DFT results

Ti4Ta2MoWAl16 (space group Pm) by GAM → formation energy -0.29 eV/atom